Sc₃Co₂Ge₃ [#63] (wavelength: 633, thickness: 10) was studied in PBEsol, for the best-conducting or the mean polarisation (remark: above a zero of ε1 at 1.03 eV that is too damped to count), where its energy of the lowest plasmon for the best-conducting or the mean polarisation equals 16.65 eV.
Within PBEsol, for the best-conducting or the mean polarisation, RbOs₂O₆ [#227] (wavelength: 633, thickness: 10) (remark: above a zero of ε1 at 0.23 eV that is too damped to count) is found to have an energy of the lowest plasmon for the best-conducting or the mean polarisation of 2.16 eV.
Within r2SCAN+rVV10, for the best-conducting or the mean polarisation, TiTa₆Mo₅ [#65] (remark: above a zero of ε1 at 2.21 eV that is too damped to count) is found to have an energy of the lowest plasmon for the best-conducting or the mean polarisation of 11.46 eV.
Within r2SCAN, for the best-conducting or the mean polarisation, BiNi₂O₄ [#227] (remark: above a zero of ε1 at 0.64 eV that is too damped to count) is found to have an energy of the lowest plasmon for the best-conducting or the mean polarisation of 17.97 eV.
Within r2SCAN, for the best-conducting or the mean polarisation, Lu₁₁Sn₁₀ [#139] (remark: above a zero of ε1 at 0.41 eV that is too damped to count) is found to have an energy of the lowest plasmon for the best-conducting or the mean polarisation of 14.46 eV.
Ta2Cu [I4/mcm] was studied in r2SCAN, for the best-conducting or the mean polarisation (remark: above a zero of ε1 at 1.67 eV that is too damped to count), where its energy of the lowest plasmon for the best-conducting or the mean polarisation equals 19.89 eV.
FeCo₂ [#139] was studied in r2SCAN, for the best-conducting or the mean polarisation (remark: above a zero of ε1 at 2.21 eV that is too damped to count), where its energy of the lowest plasmon for the best-conducting or the mean polarisation equals 8.75 eV.
Within r2SCAN, for the best-conducting or the mean polarisation, D019 MoRh₃ (remark: above a zero of ε1 at 0.74 eV that is too damped to count) is found to have an energy of the lowest plasmon for the best-conducting or the mean polarisation of 10.01 eV.
Within r2SCAN, for the best-conducting or the mean polarisation, Mg2Pd3In3 [P63/mcm] is found to have an energy of the lowest plasmon for the best-conducting or the mean polarisation of 11.91 eV.
Within r2SCAN, for the best-conducting or the mean polarisation, O3-NaTiO₂ is found to have an energy of the lowest plasmon for the best-conducting or the mean polarisation of 2.00 eV.
TiNbO₄ [#65] (wavelength: 633, thickness: 10) was studied in PBEsol, for the best-conducting or the mean polarisation, where its energy of the lowest plasmon for the best-conducting or the mean polarisation equals 1.73 eV.
Within r2SCAN+rVV10, for the best-conducting or the mean polarisation, PrMo₂Si₂C [#123] (remark: above a zero of ε1 at 1.11 eV that is too damped to count) is found to have an energy of the lowest plasmon for the best-conducting or the mean polarisation of 17.44 eV.
Within r2SCAN, for the best-conducting or the mean polarisation, ScNiBC [#129] (remark: above a zero of ε1 at 0.47 eV that is too damped to count) is found to have an energy of the lowest plasmon for the best-conducting or the mean polarisation of 12.26 eV.
Within r2SCAN, for the best-conducting or the mean polarisation, barium nickelate [#221] (remark: above a zero of ε1 at 3.05 eV that is too damped to count) is found to have an energy of the lowest plasmon for the best-conducting or the mean polarisation of 4.80 eV.
Within r2SCAN, for the best-conducting or the mean polarisation, Sr3Ga4 [Immm] (remark: above a zero of ε1 at 0.69 eV that is too damped to count) is found to have an energy of the lowest plasmon for the best-conducting or the mean polarisation of 11.08 eV.
Within r2SCAN, for the best-conducting or the mean polarisation, K5Bi2Sb2 [C2/m] (wavelength: 633, thickness: 10) is found to have an energy of the lowest plasmon for the best-conducting or the mean polarisation of 0.88 eV and a photon energy at which transitions between bands give an ε2 of 1 for the best-conducting or the mean polarisation of 0.37 eV.
Y₃Te₄ [#160] was studied in r2SCAN, for the best-conducting or the mean polarisation (remark: above a zero of ε1 at 0.88 eV that is too damped to count), where its energy of the lowest plasmon for the best-conducting or the mean polarisation equals 15.91 eV.
L10 platinum manganese was studied in r2SCAN, for the best-conducting or the mean polarisation (remark: above a zero of ε1 at 0.41 eV that is too damped to count), where its energy of the lowest plasmon for the best-conducting or the mean polarisation equals 21.71 eV.
Ni2GeSi [P21/m] was studied in r2SCAN, for the best-conducting or the mean polarisation (remark: above a zero of ε1 at 1.21 eV that is too damped to count), where its energy of the lowest plasmon for the best-conducting or the mean polarisation equals 19.98 eV.
Within r2SCAN, for the best-conducting or the mean polarisation, Zr2Cu [I4/mmm] (remark: above a zero of ε1 at 0.90 eV that is too damped to count) is found to have an energy of the lowest plasmon for the best-conducting or the mean polarisation of 15.52 eV.
PrNi₂As₂ [#129] was studied in r2SCAN, for the best-conducting or the mean polarisation (remark: above a zero of ε1 at 1.50 eV that is too damped to count), where its energy of the lowest plasmon for the best-conducting or the mean polarisation equals 17.06 eV.
Ho₄Mn₃RuSi₄ [#115] was studied in r2SCAN, for the best-conducting or the mean polarisation (remark: above a zero of ε1 at 0.25 eV that is too damped to count), where its energy of the lowest plasmon for the best-conducting or the mean polarisation equals 16.23 eV.
Within r2SCAN, for the best-conducting or the mean polarisation, TiMnSn₄ [#180] is found to have an energy of the lowest plasmon for the best-conducting or the mean polarisation of 14.81 eV.
Within r2SCAN, for the best-conducting or the mean polarisation, Pt5Cu2Sn [Pbam] (remark: above a zero of ε1 at 5.36 eV that is too damped to count) is found to have an energy of the lowest plasmon for the best-conducting or the mean polarisation of 20.28 eV.